Task: estimate the HSE06 on r²SCAN geometries result for a Ga atom (bonded to 4 O; 3.42 Å from the defect) at an O vacancy holding one H (charge -1; as H on metal; the missing O was bonded to 1 In, 2 Ga and 1 Zn; nearest metals Ga at 1.7 Å, Zn at 2.1 Å, In at 2.3 Å, Ga at 2.6 Å and Ga at 3.4 Å) in amorphous mixed oxide of indium, gallium and zinc in the atomic proportions 1:4:1 (remark: such values missed their lab check; a learned potential made the glass; metals trap two of the electrons, and in HSE06 such forms are almost never as stable as charge +1; includes a lasting rearrangement of the glass).
Answer: quadrupole coupling C_Q of ⁷¹Ga 10.0 MHz